DFT results

When Ca2NiP in Amm2 is calculated with r²SCAN, the D(EF) is 0.62 per eV per atom.